First-principles data

| Crystal | Symmetry | Case | Functional | Remark | Work function φ [eV] |
|---|---|---|---|---|---|
| Hf2TaSSe5 | - | Bi atom occupying a Ta lattice site (BiTa) in a sheet, 1 in 5 | HSE12s | - | 5.03 |
| (010) Ba3CuIn surface | C2/m | 8.6 Å film | HSEsol | - | 2.18 |
| (11-20) Y2TeS surface | R3m | 4.0 Å film | DFT (r2SCAN) | - | 3.40 |
| (101) SrMg3La2 surface | P4/mmm | 15.1 Å film | MS1 | - | 2.82 |
| (101) NiAuSn4 surface | P4/mmm | 3.7 Å film | BEEF-vdW | - | 4.40 |
| (10-10) V5Cr surface | P63/mmc | 8.5 Å film | HSE12s | - | 4.06 |
| VTe4 | P4/nbm | 2D form, 1 layer | DFT (r2SCAN) | - | 5.06 |
| (100) Sr2Ag2In surface | C2/c | 10.3 Å film | DFT-PBEsol | - | 2.60 |
| La3Au2As4 | - | (010) film, about 8 Å thick (on the ordered crystal's own axes) | DFT-PBEsol | - | 3.95 |
| (110) MgRuIrSn surface | F-43m | 4.4 Å film | DFT-PBEsol | - | 3.85 |
| (0001) RuRh3 surface | P63/mmc | 8.6 Å film | r2SCAN+SOC | - | 5.20 |
| SrMnNiAs2 | I-4m2 | (100) surface, 6.0 Å film | DFT (LDA) | - | 3.61 |
| (10-10) TaIrCo surface | P63/mmc | 3.7 Å film | hybrid DFT (HSE06) | - | 4.11 |
| Co2Si3 | - | slab cut parallel to the (0001) plane, about 9 Å thick, with Ge for the outermost Si | TM | - | 4.76 |
| (001) Ca3RhCu surface | Pmmn | 19.4 Å film | GAM | - | 3.10 |
| (100) SrPdNiSb2 surface | P4/nmm | 9.0 Å film | TASK | - | 3.50 |
| (110) VMn5Ga4 surface | P4/mmm | 4.0 Å film | DFT (LDA) | doubtful | 4.71 |
| Hf4NbC5 | I4/m | (100) surface, 3.6 Å film | hybrid DFT (HSE06) | - | 3.86 |
| (110) LaYAuZn surface | P4mm | 7.7 Å film | DFT (r2SCAN) | - | 3.23 |
| TaNb2Al | P4/mmm | (110) surface, 11.9 Å film | DFT (LDA) | - | 4.91 |
| (110) α-ZrSi surface | - | 6.6 Å film | hybrid DFT (HSE06) | - | 3.91 |
| MoAl | - | (100) film, about 8 Å thick, with Pt for the outermost Al | DFT-PBEsol | - | 4.18 |
| (0001) Rh4NiSi2 surface | R-3m | 13.1 Å film | DFT-PBEsol | - | 4.48 |
| (11-20) Ru5Rh surface | P-6m2 | 6.7 Å film | DFT (r2SCAN) | - | 4.47 |
| (11-20) RhNiSi4 surface | R-3m | 3.9 Å film | DFT-PBEsol | - | 4.66 |
| (010) Sr2Bi2O2Te3 surface | C2/m | 6.4 Å film | DFT (r2SCAN) | - | 4.06 |
| (001) Sc2Ti2Sn2N surface | I4/mmm | 14.7 Å film | hybrid DFT (HSE06) | - | 3.48 |
| (110) Fe7Ga3 surface | C2/m | 10.5 Å film | DFT-PBEsol | - | 4.33 |
| (11-20) WMoCrC3 surface | P3m1 | 8.5 Å film | DFT (r2SCAN) | - | 4.42 |
| NbW2MoS8 | Pm | 2D form, 2 layers | DFT (r2SCAN) | - | 6.00 |
| (001) Sc6Rh5Ge surface | Immm | 6.8 Å film | DFT (LDA) | - | 3.66 |
| (10-10) Hf6GaP2 surface | P-62m | 18.5 Å film | DFT (r2SCAN) | - | 3.75 |